Mo4Se7S, sheet, +2% biaxial strain in its plane; GFN1-xTB (tight binding); calculated band gap 1.01 eV
trigonal Al2 Cu6 Nb3 Ti1 [P-3m1, no. 164]; r²SCAN; density of states within about 0.4 eV of the Fermi level 0.652 states/eV per atom